Crystal  Symmetry  System  Theory  Remark  Result
4H-carborundum  No. 186  complex formed by a P atom occupying a C lattice site and a vacancy on the Si sublattice, hexagonal Si site plus cubic (k) C site, M(q = 0) = 1 μ_B, M(q = -1) = 0 μ_B  r²SCAN  the same atoms are lower as another defect; the spin is unsure; it has rearranged away from the named sites; such energies were too low in their lab check  vertical photoionization energy for electron emission from charge state -1 1.68 eV; vertical luminescence energy for valence-band hole capture, initial defect charge -1 0.92 eV
beta-trisilicon tetranitride  -  complex formed by a Si-on-N antisite defect and a vacancy on the N sublattice, at N sites with 3 Si neighbors (average 1.74 Å) and 3 Si neighbors (average 1.74 Å), spin moment 0 μB in the -2 charge state and 1 μB in the -3 charge state  HISS  such values missed their lab check  vertical photoionization energy for electron emission from charge state -3 1.30 eV; vertical luminescence energy for valence-band hole capture, initial defect charge -3 5.32 eV
monoclinic zirconium(IV) oxide  No. 14  S atom occupying an O lattice site, O site with 3 Zr ligands, mean bond length 2.09 Å, net spin moment 1 μB when the charge is +5 and 0 μB when it is +4, metastable geometry at charge +4  HISS  it has rearranged away from the named sites; one charge is never the lowest (negative U); an unsure charge correction; the host also self-traps holes; such values missed their lab check  E$_{opt}$ (vertical), hole photoionization to the valence band from charge +5 2.30 eV
indium gallium zinc oxide  No. 10  complex formed by a Mg atom occupying a Zn lattice site and a vacancy on the O sublattice, cation-ordered structure, O site coordinated by 3 In + 1 Zn (mean distance 2.12 Å), total magnetic moment 0 μB for q = +2 and 1 μB for q = +1  r²SCAN  one charge is never the lowest (negative U); the pair isn't bound at some charges; such energies were too low in their lab check  vertical photoionization energy for electron emission from charge state +1 1.13 eV; vertical luminescence energy for valence-band hole capture, initial defect charge +1 0.66 eV